At the r²SCAN+rVV10 level, Ta2Nb3Mn (R-3m) shows a density of electronic states g(E) within roughly 0.2 eV on either side of the Fermi level of 0.475 states/eV per atom.
At the PBEsol level, 1T-vanadium diselenide (under biaxial strain of +1.6% in the (0001) plane, other dimensions fixed) shows a density of electronic states g(E) within roughly 0.2 eV on either side of the Fermi level of 0.574 states/eV per atom, an avg. Fermi velocity v_F of 2.314 10⁵ m/s, a spin polarisation in the vicinity of the Fermi level of 19.84 % and a maximum local spin moment of 0.842 μB.
At the PBEsol level, Ni2PdSn (Cmcm) shows a density of electronic states g(E) within roughly 0.2 eV on either side of the Fermi level of 0.520 states/eV per atom, a VRH shear modulus G of 61.57 GPa, a Young's modulus (Voigt–Reuss–Hill average) of 166.3 GPa, a polycrystalline Poisson's ratio ν (Hill average) of 0.350, a speed of sound (longitudinal, polycrystalline) of 5.049 km/s and a transverse elastic wave velocity in the polycrystal of 2.424 km/s.
At the r²SCAN+rVV10 level, RuNiGaMg (Pmmm) shows a density of electronic states g(E) within roughly 0.2 eV on either side of the Fermi level of 0.401 states/eV per atom and an avg. Fermi velocity v_F of 4.959 10⁵ m/s.
At the optB88-vdW level, Ca2Rh (I4/mmm) shows a density of electronic states g(E) within roughly 0.2 eV on either side of the Fermi level of 0.551 states/eV per atom, an avg. Fermi velocity v_F of 5.452 10⁵ m/s, an intraband plasma frequency ω_p (isotropic average) of 4.629 eV, an intraband plasma frequency ω_p (E ∥ ab) of 4.577 eV, an unscreened plasma frequency along c of 4.732 eV and a mean ρ_0 × λ over crystal directions of 15.34 10⁻¹⁶ Ω m².
According to LDA, Cd4S3Se (I4/mmm) (+2% uniaxial strain along [100], other dimensions held) has a density of electronic states g(E) within roughly 0.2 eV on either side of the Fermi level of 0.235 states/eV per atom.
At the optB88-vdW level, Ba2RhPd (R3m) (uniaxial ε_[1-100] = +2.25%, ε_⊥ = 0) shows a density of electronic states g(E) within roughly 0.2 eV on either side of the Fermi level of 0.710 states/eV per atom and an avg. Fermi velocity v_F of 2.476 10⁵ m/s.
At the TASK level, Zr2MoS6 (C2/m) shows a density of electronic states g(E) within roughly 0.2 eV on either side of the Fermi level of 0.330 states/eV per atom, a spin polarisation in the vicinity of the Fermi level of 99.99 % and a maximum local spin moment of 1.867 μB.
At the r²SCAN+rVV10+SOC level, Mg3IrAu2 (P4/mmm) shows a density of electronic states g(E) within roughly 0.2 eV on either side of the Fermi level of 0.294 states/eV per atom.
According to LDA, Ta4W (R-3m) has a density of electronic states g(E) within roughly 0.2 eV on either side of the Fermi level of 1.070 states/eV per atom.
At the vdW-DF2 level, SrRuRhAs2 (I-4m2) shows a density of electronic states g(E) within roughly 0.2 eV on either side of the Fermi level of 0.410 states/eV per atom.
At the r²SCAN level, MgZnY (P-62m) shows a density of electronic states g(E) within roughly 0.2 eV on either side of the Fermi level of 0.923 states/eV per atom.
At the HSE06 level, TaIrPtNi (Pmmm) shows a density of electronic states g(E) within roughly 0.2 eV on either side of the Fermi level of 0.174 states/eV per atom, an avg. Fermi velocity v_F of 5.104 10⁵ m/s, a VRH shear modulus G of 147.1 GPa, a Young's modulus (Voigt–Reuss–Hill average) of 378.5 GPa, a polycrystalline Poisson's ratio ν (Hill average) of 0.286 and a speed of sound (longitudinal, polycrystalline) of 5.166 km/s.
At the mBEEF level, WMo3N4 (Pmm2) shows a density of electronic states g(E) within roughly 0.2 eV on either side of the Fermi level of 0.529 states/eV per atom.
According to r²SCAN+D3(BJ), Sc2Pd3Sn2 (R3m) has a density of electronic states g(E) within roughly 0.2 eV on either side of the Fermi level of 0.633 states/eV per atom.
According to vdW-DF2, TiMoCSi (Pmm2) has a density of electronic states g(E) within roughly 0.2 eV on either side of the Fermi level of 0.597 states/eV per atom.